Ti5WCo4 (space group P4/mmm, tetragonal), under an applied pressure of 5 GPa | EAM (force field) | volume per atom 14.3 Å³ per atom
C8H24Ga2N2 (space group P2_1/c, monoclinic) | vdW-DF3-opt1 | volume per atom 8.6 Å³ per atom
CsYCdCl6 (space group P312, trigonal) | PET-OMAD-S (machine-learned potential) | volume per atom 34.2 Å³ per atom
K2LaNb5O15 (space group P4/mbm, tetragonal), -2.4% (001) biaxial strain | BEEF-vdW | volume per atom 13.4 Å³ per atom